Simulation summary

1. ceria (CeO2) (space group Fm-3m), interstitial H, in the growth that favours it most, with chemical potentials relative to the elements of -0.71 eV for H: r²SCAN with HSE06 band edges + a polaron self-interaction correction (remark: not checked against measurements) formation energy in the 0 charge state with the Fermi level at the valence band maximum 1.86 eV
2. amorphous InZnO_x (In/Zn = 5/1), O atom (bonded to 3 In and 1 Zn; 3.89 Å from the defect) at interstitial H (charge -1; as a hydroxyl; nearest metals In at 2.6 Å, In at 2.7 Å, In at 2.8 Å, In at 2.9 Å and In at 2.9 Å): HSE06 on r²SCAN geometries (remark: such values missed their lab check; a learned potential made the glass; it may ionize in a larger cell; metals trap two of the electrons, and in HSE06 such forms are almost never as stable as charge +1; includes a lasting rearrangement of the glass) ¹⁷O quadrupolar coupling constant C_Q -3.23 MHz
3. gas-phase dissociation Mo(NtBu)2H → Mo(NtBu)H + NtBu: r²SCAN-D4//ωB97X-D3(BJ) (remark: not checked against measurements; the double hybrid and the other functionals disagree) bond dissociation energy D_0 4.76 eV
4. the reaction Mo((CH3)3CN)2(HN(CH3)2)(N(CH3)2)(NH)* → Mo((CH3)3CN)2(N(CH3)2)(NH)* + HN(CH3)2* on Mo/N-terminated β-Mo2N(001): harmonic transition-state theory on RPBE//rev-vdW-DF2 (remark: the program warned about an electronic state) log10 of the reverse rate constant in s⁻¹ at 300 °C, per site at unit coverages -5.4